Formula, Case, Functional, Remark, Result
gas-phase ion-pair formation e⁻ + GeMe3(OMe) → GeMe2(OMe)⁺ + CH3⁻ + e⁻, -, r2SCAN-D4//ωB97X-D3(BJ), not checked against measurements, thermochemical threshold energy at 0 K 9.64 eV
gaseous SnH2F, name: fluorodihydridotin, ωB97X-D3(BJ), -, zero-point energy 0.383 eV
interstitial hydrogen close to the interface between pseudomorphic Al₀.₂₅Ga₀.₇₅N and GaN(0001), "in GaN, 5.3 Å from the Ga-face GaN(0001)/Al₀.₂₅Ga₀.₇₅N interface (no. 1), bonded to 1 N for q = +1 and 3 Ga for q = -1", HSE06 hybrid DFT, one site in one model, "net spin moment (charge state -1) 0.00 μB; length of the H atom's shortest bond, to Ga (charge state -1) 1.832 Å; intrinsic atomic orbital (IAO) charge of the H atom (charge state -1) -0.25 e"
reaction Al(Me-amd)(C2H5)* → Al(C2H5)* + Me-amd* on Al-terminated θ-CuAl2(001), "Me-amd: N,N'-dimethylacetamidinate", harmonic transition-state theory on optB88-vdW//rev-vdW-DF2, the same calculation in rev-vdW-DF2 missed its lab check on barriers; the saddle has no imaginary mode on a rigid slab; DFT didn't follow the whole path, "log10 of the forward rate constant in s⁻¹ (200 °C) 4.1; log10 of the forward rate constant in s⁻¹ (300 °C) 5.7; log10 of the forward rate constant in s⁻¹ (400 °C) 6.8; log10 of the backward rate constant in s⁻¹ (300 °C, per site at unit coverages) 6.8"